Computed values

Fe3AlC [Pm-3m, no. 221] (on the lattice of Ti3AlC) was studied in PBE, where its net magnetic moment μ equals 1.30 μB per atom.

wüstite (FeO) (started as rocksalt) was studied in SCAN, where its net magnetic moment μ equals 2.00 μB per atom.

Within PBEsol, HNiO2 [C2/m] is found to have a net magnetic moment μ of 0.00 μB per atom.

Within PBE+U, Sr3BVO7 [P6_3mc, no. 186] is found to have a net magnetic moment μ of 0.00 μB per atom.

YHfFe4 [F-43m, no. 216] was studied in WC, where its net magnetic moment μ equals 0.98 μB per atom.

Within WC, La3TiAl2O9 [Cmmm, no. 65] (+0.8% biaxial strain in the (001) plane) is found to have a net magnetic moment μ of 0.06 μB per atom.

HfCrSb2 [P-3m1] (+2% biaxial strain in the (0001) plane, other dimensions held) was studied in rSCAN, where its net magnetic moment μ equals 0.00 μB per atom.

Fe6GaBi [P-6m2] (spins alternating (0001) planes) was studied in PW91, where its net magnetic moment μ equals 0.04 μB per atom.

Within r2SCAN+rVV10, ReSeTe [P-3m1] is found to have a net magnetic moment μ of 0.32 μB per atom.

MnPS3 [C2/m, no. 12] (-1.6% biaxial strain in the (001) plane) was studied in rev-vdW-DF2, where its net magnetic moment μ equals 0.00 μB per atom.

MnHfSi [P6_3/mmc, no. 194] (on the lattice of BeHfSi) was studied in PBEsol, where its net magnetic moment μ equals 0.00 μB per atom.

Within PBEsol, VTaTe4 [P2/m] (on the lattice of VPtTe4) is found to have a net magnetic moment μ of 0.32 μB per atom.

Pb2TiMnO6 [P4/mmm, no. 123] was studied in PBE, where its net magnetic moment μ equals 0.30 μB per atom.

Within PBEsol, NiAs-type CrSe (+5.4% shear strain between [1-100] and [0001]) (remark: not the ground state) is found to have a net magnetic moment μ of 1.90 μB per atom.

Within LDA, MoFe2B4 [Immm, no. 71] (-1.5% uniaxial strain along [010], other dimensions held) is found to have a net magnetic moment μ of 0.18 μB per atom.

Ce2CoO4 [I4/mmm, no. 139] was studied in PBE, where its net magnetic moment μ equals 0.41 μB per atom.